First-principles data

Calculations on YAl2GaN4 [Pmm2] with DFT (r2SCAN) yield an enthalpy of formation of -1.2 eV/atom.